Calculated properties

[revM06] chalcopyrite InCuTe₂, under biaxial strain of -1.5% in the (110) plane: computed band gap = 2.51 eV [expt.: unstrained InCuTe2 (chalcopyrite, I-42d): band gap 1.01 eV]
[DFT-r2SCAN] T-NbYO₄, under biaxial strain of +0.8% in the (001) plane: strain normal to the (001) plane = -0.508 %
[DFT-HSE06] Cd2Si2P3Sb [C2]: computed band gap = 1.48 eV
[DFT-PBEsol] InCdTlCl₆ [P312]: elastic Debye temperature = 143.5 K
[PET-OMat-S (machine-learned potential)] YIn₂Sc₂N₅ [C2/m]: formation energy = -1.01 eV per atom
[DFT-r2SCAN] GaB₄As₄Sb [Imm2]: volume = 16.2 Å³ per atom
[optB88-vdW] PbSnSr₂Si [Pm], under biaxial strain of +2.4% in the (010) plane: volume = 33.2 Å³ per atom
[TASK] Al₄P₂AsSb [R3m]: hole mass (harmonic mean over directions) = 0.298 m_e
[DFT-r2SCAN] ZnLa₂Ca [P4/mmm] (remark: without LO-TO splitting): highest zone-center phonon frequency = 136 cm⁻¹
[OFR2] LiGaO2 [I-42d]: formation energy = -2.07 eV per atom
[PBEsol+SOC] Ta2CuAl5 [P4/mmm], on the lattice of Mo2CuAl5: density of states within about 0.2 eV of the Fermi level = 0.551 states/eV per atom
[PET-MAD-S 1.6 (machine-learned potential)] Ga₃Ti₂N₅ [Imm2]: formation energy = -0.98 eV per atom
[GFN1-xTB (tight binding)] Al₄NP₃ [Amm2]: lowest optical phonon at the zone centre (negative if imaginary) = 86.97 cm⁻¹
[DFT-r2SCAN] Ir₂NbTaLa [F222]: volume = 21.3 Å³ per atom
[DFT-PBEsol] AuSb [P6₃/mmc]: resistivity times mean free path, ρλ (in the basal plane) = 9.776 10⁻¹⁶ Ω m², resistivity times mean free path, ρλ (along c) = 8.399 10⁻¹⁶ Ω m²
[rev-vdW-DF2] BiYNa₂O₄ [P2/m]: lowest optical phonon at the zone centre (negative if imaginary) = 73.11 cm⁻¹
[DFT-PBEsol] NbSi₂C₃ [P6₃mc]: density of states within about 0.4 eV of the Fermi level = 0.330 states/eV per atom, shear modulus (Hill average) = 91.05 GPa, Young's modulus (Hill average) = 238.4 GPa, elastic constant C11 = 394.0 GPa, elastic constant C12 = 118.4 GPa, elastic constant C13 = 99.05 GPa
[TM] ReHfS₂Te₂ [P3m1]: density of states within about 0.2 eV of the Fermi level = 0.602 states/eV per atom
[LAK] PbAl2SnO6 [Amm2]: computed band gap = 1.96 eV
[SCAN] GaYF₆ [Fm3̄m]: computed band gap = 7.40 eV
[DFT-r2SCAN] ScKSe₂ [R3̄m]: density = 3.848 g/cm³, mean distance to the nearest neighbour = 2.870 Å, lattice constant a = 3.995 Å, lattice constant c = 22.66 Å, mean distance from the Se site to its 3 nearest neighbours = 2.741 Å
[DFT (LDA)] Zn₃InAu₂ [P4̄m2]: volume = 18.7 Å³ per atom
[DFT-PBEsol] MgLiTeI [P3m1] (remark: without LO-TO splitting): highest zone-center phonon frequency = 293 cm⁻¹
[DFT-HSE06] RuCaSr₂S₆ [I4/m]: computed smallest direct gap = 1.728 eV, hole mass (harmonic mean over directions) = 1.225 m_e